According to rev-vdW-DF2//r²SCAN+rVV10, the removal of one surface atom as SiF4(g) on Si(100)-(2×1), with one OH and one H on each dimer, and every OH on the same side of the row, after replacing 3.4 OH per nm² by F (1.18 nm² cell) (remark: not checked against measurements; an upper bound) has an energy cost of removal at the easiest site found, with any ligands abstracted from the surface of 4.79 eV.